DFT results

We ran PET-MAD-S 1.6 (machine-learned potential) on Hg4SeS3 in P-43m and found that its volume is 27.0 Å3/atom.
We ran r2SCAN on neutral Cu in an interstitial position in Al5InGa2P6As2 in No. 1 (simulation box of 32 atoms) and found that its maximum displacement of a host atom from its unrelaxed position is 0.116 Å.
We ran PET-MAD-S 1.6 (machine-learned potential) on Hf2Zr3SiCN3 in Imm2 and found that its bulk elastic modulus is 192 GPa.
When a (110) slab of cubic SrF2 (8.2 Å slab) is calculated with PBEsol, the ⟨d_NN⟩ is 2.414 Å, the film thickness t from the outermost nuclear positions is 6.074 Å and the closest atom–atom distance is 2.381 Å.